Simulation summary

Formula & Space group & Case & Method & Remark & Result \\
\hline
RuTi & Pm-3m & vacancy-assisted lanthanum migration, La_Ru + V_Ru start, lowest-energy pair with La on the Ti site, rich limits from the elemental phases or spontaneous vacancy formation, competing phases ignored & RPBE on r2SCAN geometries & the same calculation in r2SCAN missed its lab check; a structure wasn't relaxed in its final electronic state; may not be converged with the cell's size; an upper bound; diffusion in real samples may be far faster & Q with thermal equilibrium vacancies (Ru-rich limit) 5.42 eV; Q with thermal equilibrium vacancies (Ti-rich limit) 3.94 eV \\
Ti2AlN & P63/mmc & Cr migration by the vacancy mechanism, on Al's site, paired with a vacancy of Al & PBEsol on r2SCAN geometries & the same calculation in r2SCAN missed its lab check; diffusion in real samples may be far faster & activation energy of diffusion with equilibrium vacancies, referenced to bulk Al 4.06 eV \\
MoP & P-6m2 & vacancy-assisted silicon migration, Mo-site species + V_Mo pair, chemical-potential range cut off by elemental precipitation or spontaneous vacancies, stability against other compounds not imposed & RPBE on r2SCAN geometries & the same calculation in r2SCAN missed its lab check; a structure wasn't relaxed in its final electronic state; diffusion in real samples may be far faster & Q with thermal equilibrium vacancies (Mo-rich limit) 4.91 eV; Q with thermal equilibrium vacancies (P-rich limit) 3.66 eV \\
MoSi2 & I4/mmm & vacancy-assisted osmium migration, Mo-site species + V_Mo pair, chemical-potential range cut off by elemental precipitation or spontaneous vacancies, stability against other compounds not imposed & RPBE on r2SCAN geometries & the same calculation in r2SCAN missed its lab check; may not be converged with the cell's size; an upper bound; diffusion in real samples may be far faster & Q with thermal equilibrium vacancies (Mo-rich limit) 9.21 eV; Q with thermal equilibrium vacancies (Si-rich limit) 7.83 eV \\
NiAl & Pm-3m & vacancy-assisted lanthanum migration, Ni-site species + V_Ni pair, chemical-potential range cut off by elemental precipitation or spontaneous vacancies, stability against other compounds not imposed & RPBE on r2SCAN geometries & the same calculation in r2SCAN missed its lab check; may not be converged with the cell's size; diffusion in real samples may be far faster & Q with thermal equilibrium vacancies (Ni-rich limit) 2.30 eV; Q with thermal equilibrium vacancies (Al-rich limit) 1.26 eV \\
HfC & Fm-3m & vacancy-assisted osmium migration, Hf-site species + V_Hf pair, chemical-potential range cut off by elemental precipitation or spontaneous vacancies, stability against other compounds not imposed & optB86b-vdW on r2SCAN geometries & the same calculation in r2SCAN missed its lab check; a lower path may be missing; diffusion in real samples may be far faster & Q with thermal equilibrium vacancies (Hf-rich limit) 12.18 eV; Q with thermal equilibrium vacancies (C-rich limit) 10.76 eV \\
TiSi2 & Fddd & vacancy-assisted yttrium migration, substitutional on the Ti site, paired with a Ti vacancy, a < b < c setting, chemical potentials limited by the elemental phases or spontaneous vacancy formation, competing compounds neglected & PBEsol on r2SCAN geometries & the same calculation in r2SCAN missed its lab check; an upper bound; diffusion in real samples may be far faster & Q with thermal equilibrium vacancies (Ti-rich limit) 7.94 eV; Q with thermal equilibrium vacancies (Si-rich limit) 5.93 eV \\
NbC & Fm-3m & vacancy-assisted beryllium migration, C-site species + V_C pair, chemical-potential range cut off by elemental precipitation or spontaneous vacancies, stability against other compounds not imposed & optB86b-vdW on r2SCAN geometries & the same calculation in r2SCAN missed its lab check; sensitive to the numerical settings; diffusion in real samples may be far faster & Q with thermal equilibrium vacancies (Nb-rich limit) 2.47 eV; Q with thermal equilibrium vacancies (C-rich limit) 2.60 eV \\
TiTaN2 & I41/amd & vacancy-assisted manganese migration, ordered-alloy cell, substitutional defect at N as a complex with a N monovacancy & r²SCAN & this method missed its lab check; a lower path may be missing; diffusion in real samples may be far faster & activation energy for diffusion including the vacancy formation energy relative to N2 3.69 eV \\
PtAl2 & Fm-3m & vacancy-assisted rhodium migration, Al-site species + V_Al pair, chemical-potential range cut off by elemental precipitation or spontaneous vacancies, stability against other compounds not imposed & RPBE on r2SCAN geometries & the same calculation in r2SCAN missed its lab check; diffusion in real samples may be far faster & Q with thermal equilibrium vacancies (Pt-rich limit) 1.83 eV; Q with thermal equilibrium vacancies (Al-rich limit) 3.14 eV \\
Ta2C & P-3m1 & vacancy-assisted titanium migration, Ta-site species + V_Ta pair, chemical-potential range cut off by elemental precipitation or spontaneous vacancies, stability against other compounds not imposed & r²SCAN & this method missed its lab check; diffusion in real samples may be far faster & Q with thermal equilibrium vacancies (Ta-rich limit) 8.75 eV; Q with thermal equilibrium vacancies (C-rich limit) 7.65 eV \\
Ta2AlC & P63/mmc & vacancy-assisted vanadium migration, replacing aluminum, with an aluminum-site vacancy as its partner & RPBE on r2SCAN geometries & the same calculation in r2SCAN missed its lab check; diffusion in real samples may be far faster & activation energy of diffusion with equilibrium vacancies, referenced to bulk Al 3.86 eV \\